{"compound": "Sr2ScSbO6", "system": "(010) slab, about 11 Å thick, with sulfur in place of the outermost oxygen", "method": "GGA-PBEsol", "average nearest-neighbor distance [angstrom]": 2.129, "vertical distance between the top and bottom atoms [angstrom]": 12.05, "substituent–host nearest-neighbor distance in the film [angstrom]": 2.305}
{"compound": "(110)-oriented RhPt4Al5 surface", "space_group": "P4/m", "system": "thickness t = 4.8 Å", "method": "GGA-PBEsol", "vacuum work function [eV]": 4.64}